Computed values

| crystal | symmetry | method | remark | formation energy [eV per atom] |
|---|---|---|---|---|
| In4SbN3 | Pm-3m | r²SCAN | - | 0.81 |
| Ta2PtAl3 | P63/mmc, #194 | mBEEF | - | -0.71 |
| HfTaZnGa | I-4m2, #119 | RPA@r2SCAN | - | -0.19 |
| K2AsBr5 | C2, #5 | GGA-PBEsol | - | -1.20 |
| Ga2AsSb | Pmm2, #25 | PET-OMAD-S (machine-learned potential) | - | -0.20 |
| BaIn2 | Imma, #74 | PET-OMAD-S (machine-learned potential) | - | -0.52 |
| Ti6Ni4InGa | I4/mmm, #139 | GGA-PBEsol | - | -0.36 |
| HfTi2PtS8 | C2/m | vdW-DF-cx | doubtful: it includes the strain energy of another functional's geometry | -1.21 |
| LaPtZn | P-6m2 | GGA-PBEsol | - | -0.81 |
| Bi2H2ClI3 | P3m1, #156 | rVV10 | - | -0.41 |
| Sr4S3Se | Pm-3m, #221 | SCAN+rVV10 | - | -2.46 |
| Zn2Si | Fm-3m | r²SCAN | - | 0.11 |
| Cs3Li2I5 | Imm2, #44 | GGA-PBEsol | - | -1.58 |
| Ga6ScAlO12 | R-3, #148 | r²SCAN | - | -2.37 |
| Mn2NiSi | P4/mmm, #123 | GGA-PBEsol | - | -0.32 |
| Cd2Hg2SSe3 | P3m1, #156 | r2SCAN+D3(BJ) | - | -0.49 |
| CsLiAg2Br4 | I222, #23 | rSCAN | doubtful: it includes the strain energy of another functional's geometry | -1.23 |
| La2YF3At6 | Cm, #8 | BEEF-vdW | - | -2.45 |
| CdSiBr6 | R-3 | SevenNet-l3i5 (machine-learned potential) | - | -0.68 |
| MgInAlSeS3 | P1, #1 | optB88-vdW | doubtful: it includes the strain energy of another functional's geometry | -1.14 |
| PdSiS3 | C2/m, #12 | r2SCAN+rVV10 | - | -0.69 |
| GaIn2B2As5 | Cm, #8 | MACE-MPA-0 (machine-learned potential) | - | 0.06 |
| Cs2SiCl5I | I4mm, #107 | r²SCAN | - | -1.68 |
| CaZn2O3 | P31m, #157 | r²SCAN | - | -2.06 |